Simulation summary

When the etch step (*Ge)(*Si)(*SiH)GeH + H2O(g) → (*Ge)(*Si)GeH(OH) + *SiH2 (H2O breaking the Ge-Si dimer bond) on hydrogen-passivated Si0.5Ge0.5(100)-2×1 surface with a single H bonded to every dimer atom (at the Ge that starts bonded to H at 1.54, Si at 2.40, Si at 2.46 and Ge at 2.44 Å, whose 2.46 Å bond breaks, 1.22 nm² cell) is calculated with r2SCAN+rVV10 (remark: one random arrangement of the alloy), the Ge-O distance at the transition state (a bond that the reaction forms) is 2.17 Å, the Si-H distance at the transition state (a bond that the reaction forms) is 2.30 Å, the oxygen–hydrogen separation in the transition state for the bond that breaks is 1.00 Å and the germanium–silicon separation in the transition state for the bond that breaks is 3.28 Å.
We ran r2SCAN+rVV10 on the etch step (*Ge)2(*GeH)Ge(OH) + H2O(g) + H2O(g) → (*Ge)(*GeH)Ge(OH)2 + *GeH + H2O(g) (H2O breaking the Ge-Ge back bond, with a second H2O as the proton's relay) on Ge(100)-(2×1) surface with one OH and one H per dimer (all OH on the same side of the dimer row) (at the Ge that starts bonded to O at 1.80, Ge at 2.44, Ge at 2.45 and Ge at 2.52 Å, whose 2.45 Å bond breaks, 1.28 nm² cell) and found that its Ge-O distance at the transition state (a bond that the reaction forms) is 1.84 Å, its O-H distance at the transition state (a bond that the reaction forms) is 1.00 Å, its Ge-H distance at the transition state (a bond that the reaction forms) is 1.75 Å, its O···H distance in the TS, shorter of the two bonds that break is 1.32 Å, its O-H bond length at the saddle point, longer of two broken bonds is 1.67 Å and its TS bond distance of the Ge–Ge bond cleaved in the reaction is 3.45 Å.